DFT results

## hexagonal Zr2Ga (P63/mmc, hexagonal)
PBEsol results
computed E_gap: 0.0 eV
experiment: Zr2Ga (C16, I4/mcm): band gap 0 eV (a metal, no gap)

## NaMgAs (P4/nmm), start: r²SCAN
GW (G0W0@r2SCAN) results
computed E_gap: 2.4 eV

## tetragonal cesium tetrafluoroargentate(III) (CsAgF4) (I4/mcm, tetragonal)
HSE06 results
computed E_gap: 4.0 eV

## tetragonal KTlCl2 (P4/mmm, tetragonal)
optB86b-vdW results
computed E_gap: 3.4 eV